the gas-phase dissociation Cu(nacnac)(CNMe) → Cu(nacnac) + CNMe, CNMe: methyl isocyanide, nacnac: N,N'-dimethyl-2,4-pentanediiminato / r2SCAN-D4//ωB97X-D3(BJ) (remark: not checked against measurements) / bond dissociation energy (BDE) at 0 K 1.85 eV
cubic Sc2O3 (space group Ia-3), Rh on Sc's site, on the 8a site with 6 O neighbours at a mean 2.12 Å / r2SCAN meta-GGA (remark: the spin is unsure) / number of unpaired electrons in the +3 charge state 3 / number of unpaired electrons in the +2 charge state 2 / number of unpaired electrons in the +1 charge state 1 / number of unpaired electrons in the 0 charge state 0.0 / number of unpaired electrons in the -1 charge state 1 / number of unpaired electrons in the -2 charge state 2
CH$_{3}$CH$_{2}$I* dissociation to C$_{2}$H$_{5}$* + I* on F/Rh(111) with 9.9 F atoms/nm², periodic surface cell of 1.01 square nanometres / r2SCAN+rVV10//rev-vdW-DF2 (remark: not checked against measurements; the slab's lower magnetic state isn't used) / reaction energy for separately adsorbed reactants and products -0.66 eV
amorphous indium gallium oxide with an atomic In:Ga ratio of 1:5, Ga atom (neighbours O at 1.81, 1.88 and 1.93 Å; nearest metal Ga at 2.79 Å; 1.62 Å from the defect) with the most spin in its sphere at an O vacancy with one H 3.0 Å away (charge 0; as H on metal; the missing O was bonded to 3 Ga; the metals nearest to the vacant site are Ga at 1.6 Å, Ga at 1.8 Å, Ga at 2.2 Å, Ga at 3.5 Å and Ga at 3.5 Å) / r2SCAN meta-GGA (remark: not checked against measurements; a learned potential made the glass; this method's Ga and In couplings were 30 to 70% too small in two measured radicals; the isotropic part lacks core polarization; this form is never the stable one in HSE06) / A$_{iso}$(⁶⁹Ga) 2032 MHz / ⁶⁹Ga principal hyperfine coupling (smallest in magnitude) 1961 MHz / principal value of A(⁶⁹Ga) with the second-largest magnitude 1964 MHz / largest-magnitude principal value of the ⁶⁹Ga hyperfine tensor 2170 MHz
ordered Hf$_{0.5}$Zr$_{0.5}$O$_{2}$ (space group Pc, monoclinic), $\mathrm{Ta_{Hf}}$–$\mathrm{H_{i}}$ complex, spin magnetic moments of 1 and 0 μB in charge states -1 and -2, respectively, metastable in charge state -1 / r2SCAN meta-GGA / ΔQ (-1/-2) 4.28 amu^½ Å / maximum ionic displacement between the -1 and -2 charge states 0.34 Å
scandium-doped, cation-deficient Zn$_{0.67}$Mg$_{0.33}$O, hexagonal BN-like polymorph with planarity enforced, 4.17% dopant and 2.08% compensating vacancies on cation sites, stress-free, Zn$_{29}$Mg$_{16}$Sc$_{2}$O$_{48}$ SQS supercell, one configuration / r2SCAN meta-GGA (remark: not checked against measurements) / relative energy (wurtzite phase = 0) 20.9 meV per formula unit
elementary step SiI$_{3}$N(CH$_{3}$)$_{2}$* + * → N(CH$_{3}$)$_{2}$* + SiI$_{3}$* on Si-terminated Mo$_{5}$Si$_{3}$(110) / RPBE//rev-vdW-DF2 (remark: the path may rise further; only an estimate, as no saddle converged; the reactant is unbound in this method, so this means little) / E$_{a}$ from the adsorbed reactant 0.13 eV
the transition state of the gas-phase protolysis TaClF4 + HCl → TaCl2F3 + HF, singlet path / ωB97X-D3(BJ) / imaginary frequency magnitude 626 1/cm / net charge of the first reactant fragment from Hirshfeld population analysis -0.05 e
wurtzite GaN (space group P6$_{3}$mc, hexagonal), $\mathrm{Cd_{Ga}}$ center, charge state -1 / r2SCAN meta-GGA (remark: such values missed their lab check, which had only other elements) / ΔE$_{B}$(Ga 2p) relative to the perfect crystal (initial state, mean of 11 atoms 3.2 Å from the defect centre) -0.49 eV
regular silicon–oxygen bond near the interface of HfO$_{2}$/SiO$_{2}$ on Si$_{0.75}$Ge$_{0.25}$(001) strained to silicon, 0.5 Å into the amorphous SiO2 from interface 1, the upper (001) face of Si0.75Ge0.25 against SiO2, total charge 0, reaction: Si-O + HCl → Si-Cl + H-O / HSE06 hybrid DFT (remark: one path at one site in one model; an end point may not be fully relaxed; not checked against measurements) / activation energy of the forward reaction 0.66 eV / activation energy for the reverse reaction, E$_{a}$,r 0.66 eV / energy difference between final and initial states, E$_{f}$ − E$_{i}$ 0.00 eV
monoclinic ZrO$_{2}$ (space group P2$_{1}$/c, monoclinic), $\mathrm{Cl_{O}}$–$\mathrm{Mg_{Zr}}$ complex, charge -2, spin 1/2, on the O site with 3 Zr at a mean 2.09 Å, about C1 symmetry, nucleus: O with 4 Zr at 2.12 to 2.29 Å, 2.12 Å from the atom with the most spin / HSE06 hybrid DFT / oxygen-17 hyperfine interaction tensor eigenvalue closest to zero 6.56 MHz / intermediate-magnitude principal value of the ¹⁷O hyperfine tensor 9.12 MHz / oxygen-17 hyperfine interaction tensor eigenvalue farthest from zero -11.9 MHz / core-polarization contribution to the ¹⁷O isotropic hyperfine coupling constant 3.06 MHz
Ge:Mg (Fd-3m, [Mg] = 6.8×10²⁰ cm⁻³, 1.56% of Ge sites), regularly spaced neutral dopants, constrained to the pristine r2SCAN cell, no SO coupling, CBM assigned to the L point / r2SCAN meta-GGA (remark: the same calculation in HSE06 missed its lab check; the band edge that is followed isn't the host's outermost in this method) / calculated change in E$_{g}$ with doping (host-like valence edge to host-like conduction edge) -0.127 eV
amorphous SiO2 with 2.1 OSiMe3 and 2.1 OH per nm², C atom (in C11H20O2; bonded to 4 C; one of 2 alike) of reacted 2,2,6,6-tetramethyl-3,5-heptanedione (enol) (turned into C12H23O2 (with CH3 from the slab, on Si)), coverage 0.69 per nm² / HSE06 ΔSCF on r2SCAN+rVV10 geometries (remark: its lab check passed, but had no case like this; one small patch, and a learned potential made the glass; the surface is metastable, as it has a lower form; other products may be lower) / C 1s binding energy (referenced to the vacuum level of the adsorbate-free surface, calibrated to one measured line) 289.62 eV
gaseous ZrI4 / ωB97X-D3(BJ) / electric dipole moment 0.00 D
interstitial-type O defect near the boundary of non-crystalline Hf$_{0.5}$Zr$_{0.5}$O$_{2}$ on non-crystalline SiO$_{2}$, 5.8 Å from interface 2 in a-Hf$_{0.5}$Zr$_{0.5}$O$_{2}$, bonded to 2 O for q = +2 and to 1 Hf + 2 Zr for q = -2, E$_{F}$ at the VBM of a-Hf$_{0.5}$Zr$_{0.5}$O$_{2}$, relative to O$_{2}$ molecules / HSE06 hybrid DFT (remark: one site in one model; its depth differs with its charge; not checked against measurements) / E$_{f}$ (q = +2) -1.49 eV / E$_{f}$ (q = +1) -0.05 eV / E$_{f}$ (q = -1) 3.36 eV
rutile TiO2 with 2 Ga for Ti and 1 Mo for Ti in 16 formula units, lowest arrangement found, stress-free, space group Cm, the ideal rutile cell's axes a ≤ b, single domain at 0 K and fixed strain / r2SCAN+rVV10 with PBEsol's Born charges and ε∞ (remark: this method missed its lab check; functionals disagree on whether it's polar; the cell is polar, so this may be a frozen ferroelectric's response; undoped rutile TiO2 comes out much too soft) / lowest principal static k-value 178 / intermediate principal value of the static permittivity tensor 197 / ε$_{static}$ (largest eigenvalue) 252